DFT results

Calculations on the (010) surface of SnCa in Cmcm, no. 63 (11.5 Å film) with DFT (PBEsol) yield a WF of 2.6 eV.

With DFT-LDA, we obtain for an In atom occupying a Si lattice site in FeB-type LaSi (6.25% In) an a of 8.323 Å, a unit-cell parameter b of 3.970 Å, a unit-cell parameter c of 5.972 Å, an average of the 2 shortest interatomic distances from the doping site of 2.674 Å and a change in average atomic volume of 1.521 %.

With DFT (PBE), we obtain for a Nb atom occupying a Ta lattice site (site 2 of 2) in Ta3TiC4 in Pmmm, no. 47 (1 in 12) an a of 3.143 Å, a unit-cell parameter b of 4.443 Å, a unit-cell parameter c of 6.285 Å, an average of the 6 shortest interatomic distances from the doping site of 2.246 Å and a change in average atomic volume of 0.026 %.

Calculations on PtP2SnSe6 in C2, no. 5 with DFT-LDA yield a directionally averaged hole effective mass (harmonic mean) of 1.917 mₑ.

Calculations on the (10-10) surface of MoTiC2 in R-3m, no. 166 (5.3 Å film) with DFT (PBE) yield a mean NN distance of 1.990 Å, a distance between the top and bottom atomic planes of the slab of 4.330 Å and a minimum atomic pair distance r_min of 1.918 Å.

With SCAN, we obtain for the (0001) surface of alpha-quartz SiO2 in P3121, no. 152 (9.2 Å film) (remark: doubtful: it includes the strain energy of another functional's geometry) a specific surface energy of 2.5 J m⁻². In experiments on SiO2 (quartz, P3121), the mean surface energy is 0.78 J/m² (powder).

With DFT (PBEsol), we obtain for the (10-10) surface of InSc2N3 in P-3m1, no. 164 (8.4 Å film) a specific surface energy of 2.9 J m⁻².

Calculations on corundum-type In2S3 with PBE+D2 (remark: doubtful: it includes the strain energy of another functional's geometry) yield a heat of formation of -0.4 eV per atom. When In2S3 (I41/amd) is measured, the formation enthalpy is -355.6 kJ/mol (298 K).

With DFT (PBE), we obtain for the (001) surface of LiErO2 in I41/amd (7.8 Å film) a highest spin moment of any atom of 2.896 μ_B.

Calculations on AlB3N4 in Cm, no. 8 with DFT (PBE) yield an a of 10.07 Å, a unit-cell parameter b of 2.690 Å, a unit-cell parameter c of 9.463 Å and a lattice parameter β (conventional cell) of 118.3 degrees.

With DFT-LDA, we obtain for AlGaIn2As4 in Pmm2, no. 25 a B0 of 67 GPa.

With PET-OMat-S (machine-learned potential), we obtain for Mo2W2Nb in Fmm2, no. 42 a polycrystalline shear modulus in the Voigt-Reuss-Hill approximation of 106.1 GPa and a Young's modulus (Voigt–Reuss–Hill average) of 279.0 GPa.

Calculations on CdZn2SSe2 in Cm with DFT (PBE) yield an a of 13.57 Å, a unit-cell parameter b of 4.065 Å, a unit-cell parameter c of 5.797 Å, a mass density of 4.966 g/cc, a mean NN distance of 2.440 Å and a lattice parameter β (conventional cell) of 115.0 degrees.

Calculations on the (100) surface of orthorhombic PtSi (11.2 Å film) with DFT-LDA yield an average DOS within approximately ±0.2 eV of the Fermi level of 0.282 states/eV per atom.

With PBE+D3(BJ), we obtain for PdTa2S4Se2 in C2/m an a of 11.80 Å, a unit-cell parameter b of 3.268 Å, a unit-cell parameter c of 9.989 Å, a mass density of 7.136 g/cc, a mean NN distance of 2.439 Å and a lattice parameter β (conventional cell) of 114.3 degrees.

Calculations on a neutral K-on-Rb antisite in TiKRbCl6 in F-43m, no. 216 (36-atom cell, from the pure elements) with DFT (PBE) (remark: doubtful: it includes the strain energy of another functional's geometry) yield a defect formation energy of 0.0 eV.

With RPBE, we obtain for Ga substituting for Hg in KHgAs in P63/mmc (1 in 8) (remark: doubtful) a total spin moment per cell of 0.451 μ_B and a highest spin moment of any atom of 0.052 μ_B.

With r2SCAN meta-GGA, we obtain for the (100) surface of C11b AlCr2 (7.3 Å film) (remark: doubtful) a mean NN distance of 2.338 Å, a distance between the top and bottom atomic planes of the slab of 6.078 Å and a minimum atomic pair distance r_min of 2.161 Å.

With DFT (PBE), we obtain for Ca2Si3C in R32, no. 155 an average DOS within approximately ±0.4 eV of the Fermi level of 0.295 states/eV per atom.

With DFT (PBEsol), we obtain for In2AlAs2Sb in P3m1 a lowest zone-centre optic mode frequency (negative when imaginary) of 33.97 1/cm.

Calculations on BN in F-43m, no. 216 with DFT (PBEsol) yield a calculated bandgap of 4.3 eV. Measurements on it find a band gap of 6.27 eV (β, indirect).

Calculations on MoNbSSe3 in P3m1, no. 156 with rev-vdW-DF2 (remark: doubtful: it includes the strain energy of another functional's geometry) yield a heat of formation of -0.8 eV per atom.

Calculations on PtPdAsI in R3m, no. 160 with optB88-vdW yield an average DOS within approximately ±0.2 eV of the Fermi level of 0.427 states/eV per atom and a ⟨vF⟩ of 5.663 10⁵ m/s.

Calculations on a 2D slab of SnGeS2Se2 in Pm, no. 6 (3 layers) with PBE0@PBE (remark: doubtful) yield an electron affinity (EA) of 5.0 eV.

With HSE06@PBE, we obtain for a sheet of Bi4SSe5 in C2/m (2 layers) a calculated smallest direct gap of 0.886 eV.

Calculations on Rh3Zn3Ti2 in Fmmm, no. 69 with PET-OMAD-S (machine-learned potential) yield an atomic volume of 14 Å³ per atom.

Calculations on a (001)-oriented film of FeSb2 (about 8 Å thick, with Ni for the outermost Fe) with AM05 yield a WF of 4.3 eV.

With r2SCAN meta-GGA, we obtain for the (100) surface of Al2NiCo in Pmma, no. 51 (8.1 Å film) an average DOS within approximately ±0.2 eV of the Fermi level of 0.459 states/eV per atom.

Calculations on a Se atom occupying a Te lattice site in antifluorite Rb2Te (1 in 8) with DFT (PBE) (remark: doubtful: it includes the strain energy of another functional's geometry) yield a ΔE_sub of -0.1 eV.

Calculations on a neutral native La interstitial in tetragonal LaOF in P4/nmm, no. 129 (24-atom cell) with HSE06@PBE yield a calculated widest gap in the density of states around EF of 4.229 eV, a calculated energy gap between occupied and unoccupied states of 0.976 eV, a total spin moment per cell of 1 μ_B and a highest spin moment of any atom of 0.272 μ_B.

With PET-OMAD-S (machine-learned potential), we obtain for the (010) surface of TiZrSi2 in Pmn21, no. 31 (20.1 Å film) a specific surface energy of 2.4 J m⁻².

With r2SCAN meta-GGA, we obtain for a Si atom occupying an Al lattice site in α-AlF3 (1 in 8) (remark: doubtful) a unit-cell parameter c of 12.56 Å.